Computed values

formula, symmetry, system, theory, result
Fe3CoB4, No. 6, biaxially strained by -2.25% in the (001) plane, GGA-PBE, a-axis lattice constant 3.881 angstrom; b-axis lattice constant 2.903 angstrom; lattice parameter c 5.510 angstrom; crystallographic density Dx 7.214 g cm⁻³; mean nearest-neighbour distance 1.931 angstrom; shortest Co nearest-neighbour distance 2.079 angstrom
ordered GaSe0.875S0.125, No. 156, 0.5 GPa, PBE+D3(BJ), electron effective mass 0.12 m0
EuGd2S4, I-42d, -, PBE+U, a-axis lattice constant 8.565 angstrom; lattice parameter c 8.528 angstrom
InScNiO4, No. 107, lattice fixed to that of LaScNiO4, GGA-PBEsol, mean nearest-neighbour distance 1.994 angstrom; average distance from the In site to the atoms in its nearest-neighbour shell 2.072 angstrom